Simulation summary

DFT-PBEsol predicts that Hg4Sn2Se5Te in P3m1 has a bulk modulus of 37 GPa.
DFT-PBEsol predicts that Zn4CdSe4Te in Imm2 has a bulk modulus of 59 GPa.
SOGGA predicts that SrLa2S2H4 in I4/mmm has a bulk modulus of 68 GPa.
N12 gives LiCd2InSe4 in I-42m a bulk modulus of 39 GPa.
HSE12s predicts that AgScS2 in P-421m has a bulk modulus of 74 GPa.
DFT-PBEsol gives SnZnTi6 in Pm-3 a bulk modulus of 122 GPa.
MACE-MPA-0 (machine-learned potential) predicts that Cu3AuO2 in P2 has a bulk modulus of 93 GPa.
PET-MAD-S 1.6 (machine-learned potential) predicts that AuCa2N in R-3m has a bulk modulus of 61 GPa.